First-principles data

monoclinic C$_{2}$Si$_{3}$O$_{10}$ (space group C2, No. 5) | DFT (r2SCAN) (remark: doubtful) | hole effective mass (harmonic mean over directions) 4.191 mₑ
rhombohedral In$_{4}$GaAl$_{2}$P$_{7}$ (space group R3m, No. 160) | DFT (LDA) | hole effective mass (harmonic mean over directions) 0.158 mₑ
orthorhombic Mg$_{3}$Hf$_{2}$O$_{7}$ (space group Cmc2$_{1}$, No. 36) | LAK (remark: doubtful) | hole effective mass (harmonic mean over directions) 1.111 mₑ
tetragonal Ca$_{4}$NSbBr$_{2}$ (space group I$\bar{4}$m2, No. 119) | DFT-PBEsol (remark: doubtful) | hole effective mass (harmonic mean over directions) 0.867 mₑ
rhombohedral Ag$_{3}$CuCl$_{2}$Br$_{2}$ (space group R$\bar{3}$m, No. 166) | DFT (LDA) (remark: doubtful) | hole effective mass (harmonic mean over directions) 0.918 mₑ
tetragonal BaPbZr$_{2}$O$_{6}$ (space group P4/mmm, No. 123), under biaxial strain of -0.5% in the (001) plane | DFT (LDA) (remark: doubtful) | hole effective mass (harmonic mean over directions) 1.481 mₑ
orthorhombic Zr$_{3}$Ge$_{3}$N$_{8}$ (space group Imm2, No. 44), uniaxial strain ε = -1% along [001] | DFT-PBEsol (remark: doubtful) | hole effective mass (harmonic mean over directions) 2.849 mₑ
monoclinic ordered AgIn$_{0.5}$Ga$_{0.5}$O$_{2}$ (space group P2/m, No. 10) | DFT-PBEsol | hole effective mass (harmonic mean over directions) 0.658 mₑ | Voigt–Reuss–Hill shear modulus 38.97 GPa | Hill Young's modulus E$_{H}$ 106.8 GPa | Poisson's ratio (Voigt–Reuss–Hill average) 0.371 | polycrystalline P-wave velocity 5.104 km s⁻¹